Simulation summary

titanium disilicide (TiSi2) (Cmcm, #63), interstitial phosphorus atom, non-ground-state site, P occupying an Si site and displacing that Si, CN 3 Si / 4 Ti, host Si off lattice sites, d = 0.35 Å to nearest ideal Si site / r²SCAN / q_Bader(P) -1.47 e / P Bader volume 17.7 Å³
silicon (Si) (Fd-3m, #227), (111) cleavage through a layer of substitutional P on Si sites, P on the relaxed fracture surface, cleaved across a 2.36 Å interplanar gap, 7.8 P atoms/nm² in the plane (1 per primitive planar cell), neutral supercell / r²SCAN / q_Bader(P) -1.03 e / shortest phosphorus-silicon distance 2.392 Å / signed perpendicular distance Δz of P above the outermost atom of the host 0.89 Å / μ(P) 0.00 μ_B
zinc blende indium phosphide (F-43m, #216), substitutional boron impurity at the indium site paired with an interstitial hydrogen atom, charge -1, atom: P with 3 In at 2.52 Å, 2.3 Å from the defect / r²SCAN / ground-state Bader charge of P -0.73 e / P Bader charge variation ΔQ with respect to the perfect lattice 0.09 e
platinum dialuminide (PtAl2) (Fm-3m, #225), interstitial phosphorus (P_{i}) diffusion, resting state P_Pt plus kicked-out Pt, rate-limiting saddle of three-dimensional migration, CN = 4 Al + 3 Pt, off-lattice host Al / r²SCAN / q_Bader(P) -1.04 e / P Bader volume 19.5 Å³
disilicon dinitride oxide (Si2N2O) (Cmc2_1, #36), substitutional phosphorus impurity at the silicon site paired with a substitutional phosphorus impurity at the silicon site, charge -2, atom: P with 3 N at 1.53 to 1.70 Å and 1 O at 1.60 Å, part of the defect / r²SCAN / ground-state Bader charge of P 3.54 e
additional phosphorus atom in the amorphous TiB2 matrix, relaxation started from the biggest holes in the network, averaged over sites / r²SCAN (remark: a learned potential made the glass) / QTAIM charge of P at the saddle point of the hop with the smallest migration barrier -0.92 e / Bader volume of P at the saddle point of the lowest-barrier hop 16.8 Å³ / on-site magnetic moment of phosphorus at the saddle point of the lowest-activation-energy hop 0 μ_B / first-neighbor distance of P at the saddle of the hop with the lowest activation energy 1.97 Å
zinc-blende GaP (F-43m), vacancy of Ga next to a vacancy of P, charge 0, atom: P with 4 Ga at 2.31 to 2.41 Å, 3.9 Å from the defect / r²SCAN / ground-state Bader charge of P -0.80 e / P Bader charge variation ΔQ with respect to the perfect lattice 0.00 e
zircon (ZrSiO4), substitutional phosphorus impurity at the silicon site paired with an interstitial hydrogen atom, charge -2, atom: P with 1 H at 1.38 Å, 3 O at 1.66 to 1.81 Å and 1 Si at 2.48 Å, part of the defect / r²SCAN / ground-state Bader charge of P 2.12 e
titanium carbide (TiC) (Fm-3m, #225), P at a vacancy trap on the C sublattice, P coordinated by 6 Ti / r²SCAN / q_Bader(P) -1.26 e / P Bader volume 16.3 Å³
additional phosphorus atom in the amorphous Ta75Si25 matrix, relaxation started from the biggest holes in the network, averaged over sites / r²SCAN (remark: a learned potential made the glass) / net atomic charge of P at its resting site from Bader analysis -1.65 e / atoms-in-molecules (AIM) volume of P at its stable site 16.8 Å³ / on-site magnetic moment of phosphorus in its relaxed configuration 0 μ_B / d_min(P–X) at rest, X = any neighbouring atom 2.40 Å
cobalt (Co) (P6_3/mmc, #194), bound vacancy–phosphorus pair, ferromagnetic, P with 12 Co neighbors / RPBE / q_Bader(P) -0.56 e / P Bader volume 14.0 Å³ / μ(P) 0.01 μ_B / net magnetic moment change vs. the perfect lattice -3.2 μ_B
P substituted at the Ni position in non-crystalline Ni60Nb40, site-averaged / r²SCAN (remark: a learned potential made the glass) / QTAIM charge of P -1.08 e / Bader atomic volume of P 15.6 Å³ / P magmom 0 μ_B / d_min(P–X), X = any neighbouring atom 2.20 Å